DFT results

Within HSEsol, KNbO2 (space group #194) is found to have a calculated band gap of 1.84 eV.
Within r2SCAN, titanium ditelluride (TiTe2) (space group #136) is found to have a formation energy of -0.69 eV/atom. Experiment gives TiTe2 (P-3m1) a formation enthalpy of -50.9 kcal/mol.
Within HSE06, cesium strontium iodide (CsSrI3) (space group #148) is found to have a net magnetic moment of 0.00 μB/atom.
Within HSEsol, AgBr2 (space group P-1) is found to have a volume of 28.6 Å³/atom.
Within r2SCAN+rVV10, Cs2MoSe4 (space group #62) is found to have an energy given off on taking up O2 of 4.65 eV per molecule and a mass that the first step takes up as O2 of 4.0 %.
Within PBE, SiB2O5 (space group #34) (no spin) is found to have a formation energy of -2.50 eV/atom.
sodium calcium orthosilicate (Na2CaSiO4) (space group #82) was studied in r2SCAN, where its formation energy equals -2.67 eV/atom.
Within r2SCAN, CaGeF6 (space group Pna21) is found to have an electronic permittivity by r2SCAN of 2.04.